First-principles data

The initial uptake of dicarbonyl(methylcyclopentadienyl)(nitrosyl)molybdenum with no inhibitor on pair of bare Cu(111) and, as its reference, amorphous SiO2 with 4.1 OH/nm² (precursor at 10 Pa) was studied in transition-state theory on optB88-vdW//r2SCAN+rVV10 (no better than guessing on published processes) (remark: r2SCAN+rVV10 missed its lab check on sticking probabilities; first steps on ideal surfaces, not a film's selectivity; one patch of a glass that a learned potential made; the limits are for a further step that takes 1 s or no time; the slab has a lower form; this approach missed its lab check on selectivity), where its lower bound on log10 of the ratio of uptake rates, Cu(111) to SiO2, at 150 °C equals -3.2, its lower bound on log10 of the ratio of uptake rates, Cu(111) to SiO2, at 250 °C equals 4.0, its lower bound on log10 of the ratio of uptake rates, Cu(111) to SiO2, at 350 °C equals 3.1, its upper limit of the log10 uptake-rate ratio Cu(111)/SiO2 at 150 °C equals 10.4, its upper limit of the log10 uptake-rate ratio Cu(111)/SiO2 at 250 °C equals 8.5 and its upper limit of the log10 uptake-rate ratio Cu(111)/SiO2 at 350 °C equals 7.1.